Crystal & Space group & System & Theory & Remark & Energy of substitution [eV] \\
\hline
rhombohedral AgInSeTe & No. 160 & S at the Te position, 1 in 7 & r²SCAN & - & -0.55 \\
orthorhombic lanthanum cobalt boride La$_2$Co$_5$B$_4$ & No. 69 & Fe at the Co position (site 2 of 3), 1 in 15 & r²SCAN & - & 0.37 \\
orthorhombic BaLa$_3$In$_2$ intermetallic & No. 26 & Pb at the In position (10-fold site), 1 in 8 & WC & doubtful: it includes the strain energy of another functional's geometry & -0.39 \\
tetragonal Rb$_2$SeBr$_4$ & No. 139 & I at the Br position, 1 in 16 & HSE06 & - & 0.37 \\
C15 TiCo2 & Fd-3m & Hf substituting for Ti, 1 in 8 & HSE06 & - & -0.19 \\
rhombohedral K$_4$ZnAsP & No. 160 & Cs at the K position (next to 3 As, 6 K and 1 P), 1 in 16 & optB88-vdW & doubtful: it includes the strain energy of another functional's geometry & 0.06 \\
cubic ZrCo$_4$Au intermetallic & No. 216 & Ir at the Co position, 1 in 16 & PET-OMat-S (machine-learned potential) & - & -0.16 \\
monoclinic Mg$_3$Cd$_4$S$_6$Se & No. 8 & Bi at the S position (site 2 of 6), 1 in 12 & r²SCAN+D3(BJ) & doubtful: it includes the strain energy of another functional's geometry & 4.25 \\
A15 Nb$_3$Te & - & Sc at the Nb position, 1 in 24 & r²SCAN-L & doubtful: it includes the strain energy of another functional's geometry & -0.20 \\
tetragonal lanthanum palladium aluminum silicide La$_2$Pd$_4$Al$_3$Si & No. 115 & Pt at the Pd position (site 2 of 3), 1 in 16 & MS0 & doubtful: it includes the strain energy of another functional's geometry & -0.51 \\
SrMgPdZn & R3m & K substituting for Sr, 1 in 13 & PET-OMAD-S (machine-learned potential) & - & 1.12 \\
ditungsten trinitride & - & O at the N position (3-fold site) in a sheet, 1 in 21 & r²SCAN & - & -3.19 \\